First-principles data

Task: estimate the r²SCAN result for LaRh5Si2 [Immm].
Answer: formation energy -0.84 eV per atom

Task: estimate the r²SCAN result for Mg2VN3 [Cmc2_1].
Answer: density 3.27 g/cm³, energy above competing phases -120 meV/atom and cohesive energy 4.90 eV/atom

Task: estimate the an optimally tuned hybrid (PBE-based, with a spin-orbit correction) result for YInSe2 [R-3m].
Answer: calculated excess of the least direct gap over the band gap, by the optimally tuned hybrid 0.88 eV

Q: What does r²SCAN+rVV10 give for Ba2PBr [R-3m]?
A: The volume is 36.8 Å³ per atom.

Task: estimate the DD-r²SCANH with spin-orbit coupling result for chalcopyrite CuAlS2.
Answer: excess of the least direct gap over the band gap by DD-r2SCANH 0.00 eV

Q: What does r²SCAN give for RhBi [Pnma]?
A: The shear modulus is 45 GPa and the Young's modulus is 120 GPa.

Task: estimate the HSE result for Ba2SbI [R-3m].
Answer: calculated least direct gap 1.60 eV

Q: What does r²SCAN+rVV10 give for Sr2SbBr [R-3m]?
A: The density is 4.33 g/cm³, the energy above competing phases is 45 meV/atom and the cohesive energy is 3.74 eV/atom.

Q: What does r²SCAN give for Ag2MgI4 [I-42m]?
A: The volume is 38.1 Å³ per atom.

Q: What does HSE give for vacancy-ordered double perovskite Cs2TiCl6?
A: The calculated least direct gap is 3.59 eV.

Task: estimate the DD-r²SCANH with spin-orbit coupling result for TlYTe2 [R-3m].
Answer: calculated band gap 1.14 eV

Q: What does r²SCAN give for vacancy-ordered double perovskite Rb2TiBr6?
A: The electronic permittivity by r2SCAN is 3.94.